DFT results

compound  case  method  remark  thermochemical threshold energy at 0 K [eV]
gas-phase dissociative electron attachment e⁻ + La(OMe)3 → La(OMe)2⁻ + OCH3  -  r2SCAN-D4//ωB97X-D3(BJ)  not checked against measurements  3.92
the gas-phase dissociative ionization e⁻ + SiF3(OH) → SiF2(OH) + F⁺ + 2 e⁻  -  ωB97M-V//ωB97X-D3(BJ)  not checked against measurements  24.47
dissociation of an isolated MoF(NH2) molecule into Mo(NH2) and F⁻ upon capture of a free electron  -  ωB97M-V//ωB97X-D3(BJ)  not checked against measurements; a structure keeps a stray imaginary mode  2.25
gas-phase dissociative ionization e⁻ + MoCp2Br2 → MoCp2Br⁺ + Br + 2 e⁻  -  B2GP-PLYP-D3(BJ)//ωB97X-D3(BJ)  not checked against measurements; a ground state's spin is unsure  8.70
the gas-phase dissociative electron attachment e⁻ + SiCl2(SMe) → SiCl2⁻ + SMe  -  B2GP-PLYP-D3(BJ)//ωB97X-D3(BJ)  not checked against measurements  0.79
dissociative ionization of gaseous TiF(NH2) to TiF⁺ + NH2 + 2e⁻ by electron impact  -  PBE0-D3(BJ)//ωB97X-D3(BJ)  not checked against measurements  10.91
the gas-phase ion-pair formation e⁻ + InMe2(SH) → InMe(SH)⁺ + CH3⁻ + e⁻  -  r2SCAN-D4//ωB97X-D3(BJ)  not checked against measurements  9.14
gas-phase dissociative ionization e⁻ + SH(OiPr) → S(OiPr)⁺ + H + 2 e⁻  -  B2GP-PLYP-D3(BJ)//ωB97X-D3(BJ)  not checked against measurements  11.43
gas-phase dissociative electron attachment e⁻ + GeMe3(O2CH) → GeMe2(O2CH)⁻ (rearranged) + CH3  -  B2GP-PLYP-D3(BJ)//ωB97X-D3(BJ)  not checked against measurements  1.40
gas-phase dissociative electron attachment e⁻ + nacnac → CH3NC(CH3)CHC(CH3)N + CH3⁻  parent molecule: the neutral radical of the N,N'-dimethyl-2,4-pentanediiminato ligand  ωB97M-V//ωB97X-D3(BJ)  not checked against measurements  2.97
gas-phase dissociative electron attachment e⁻ + NEtMe2 → CH2NMe2⁻ + CH3  parent molecule: ethyldimethylamine  r2SCAN-D4//ωB97X-D3(BJ)  not checked against measurements  3.46
dissociative ionization of gaseous C2F5CN to C2F5⁺ + CN + 2e⁻ by electron impact  parent molecule: pentafluoropropionitrile  B2GP-PLYP-D3(BJ)//ωB97X-D3(BJ)  this method's mean absolute error is over its lab check's limit  14.12
the gas-phase dissociative electron attachment e⁻ + GeMeEt → GeMe + C2H5⁻  -  CCSD(T)//ωB97X-D3(BJ)  not checked against measurements  2.82
ion-pair production in the gas phase (e + CF2Br → CFBr⁺ + F⁻ + e)  -  PBE0-D3(BJ)//ωB97X-D3(BJ)  not checked against measurements  10.63
the gas-phase dissociative electron attachment e⁻ + AlF3(CO) → AlF3⁻ + CO  -  CCSD(T)//ωB97X-D3(BJ)  not checked against measurements  -0.34
gas-phase dissociative electron attachment e⁻ + LaMe3 → LaMe2⁻ + CH3  -  r2SCAN-D4//ωB97X-D3(BJ)  not checked against measurements  1.91
dissociative (e,2e) reaction of gas-phase CF2Br leading to neutral CFBr and the F⁺ ion  -  ωB97M-V//ωB97X-D3(BJ)  not checked against measurements  21.42
gas-phase ion-pair formation e⁻ + NiMe2 → NiMe⁺ + CH3⁻ + e⁻  -  ωB97M-V//ωB97X-D3(BJ)  not checked against measurements; a ground state's spin is unsure  9.85
the gas-phase ion-pair formation e⁻ + RuO(OH) → Ru(OH)⁺ + O⁻ + e⁻  -  r2SCAN-D4//ωB97X-D3(BJ)  not checked against measurements; a ground state's spin is unsure  11.57
dissociative (e,2e) reaction of gas-phase AlH(NiPr2) leading to neutral Al(NiPr2) and the H⁺ ion  -  PBE0-D3(BJ)//ωB97X-D3(BJ)  not checked against measurements  15.40
gas-phase ion-pair formation e⁻ + EtCOMe → CH3CH2C(O)CH2⁺ (rearranged) + H⁻ + e⁻  parent molecule: 2-butanone  PBE0-D3(BJ)//ωB97X-D3(BJ)  not checked against measurements  10.10
dissociative electron attachment to gas-phase (CH2SiH3)2 yielding SiH3CHCH2SiH3⁻ + H  parent molecule: 1,4-disilabutane  ωB97M-V//ωB97X-D3(BJ)  not checked against measurements  2.97
ion-pair production in the gas phase (e + SnO2 → SnO⁺ + O⁻ + e)  -  B2GP-PLYP-D3(BJ)//ωB97X-D3(BJ)  not checked against measurements  10.74
dissociative ionization of gaseous Mn(OH)2 to Mn(OH)⁺ + OH + 2e⁻ by electron impact  -  B2GP-PLYP-D3(BJ)//ωB97X-D3(BJ)  not checked against measurements  11.81